DFT results

1. hexagonal IrPd (#187): DFT-LDA atomic volume 14.0 A^3/atom
2. tetragonal V$_2$Ir$_3$Si (#123): TM atomic volume 13.3 A^3/atom